When trigonal HgGa2Ge2Si4Se2 (space group P-3m1, trigonal) is calculated with r²SCAN+rVV10, the enthalpy of formation is -0.2 eV/atom.
When Nb6PtAl (space group Pm-3) is calculated with DFT-r2SCAN, the enthalpy of formation is -0.4 eV/atom.